Q: What does PBE give for the tungsten nickel phosphide WNiP2 (P-3m1) (remark: doubtful)?
A: The average Fermi velocity is 4.927 10⁵ m/s.

Task: estimate the WC result for the yttrium nitride YN (P63/mmc) (relaxed from the NiAs structure type) (remark: doubtful: it includes the strain energy of another functional's geometry).
Answer: energy difference ΔE vs. the rock salt (B1) structure 363.9 meV atom⁻¹

Q: What does LDA give for the strontium hafnium manganese oxide Sr3HfMn2O9 (P4/mmm) (remark: not the ground state)?
A: The DOS near E_F (about ±0.4 eV) is 0.387 states/eV per atom, the spin polarization around the Fermi energy is 80.96 % and the largest local spin magnetic moment μ_spin is 2.576 Bohr magnetons.

Task: estimate the r2SCAN result for Mo2Ni intermetallic (Fm-3m).
Answer: DOS near E_F (about ±0.2 eV) 1.195 states/eV per atom